DFT results

With ωB97M-V/SMD//B3LYP-D4 with no outer waters, we obtain for [Ni(C2H8N2)(H2O)4]²⁺ in aqueous solution (octahedral, triplet, ligand bound by 2 amine N; ligand, in any protonation state: ethylenediamine) a Wiberg bond order between nickel and the ligand's amine nitrogen of 0.24 and a Wiberg bond index (WBI) of the Ni–water bond of 0.15.
With ωB97M-V/SMD//B3LYP-D4 with no outer waters, we obtain for aqueous [Ni(CH5N)(H2O)5]²⁺ (octahedral, triplet, ligand bound by 1 amine N; ligand, in any protonation state: methylamine) a Wiberg bond order between nickel and the ligand's amine nitrogen of 0.26, a min. Ni–O(aqua) Wiberg bond order (WBO) of 0.15 and a largest Ni–water Wiberg bond order of 0.16.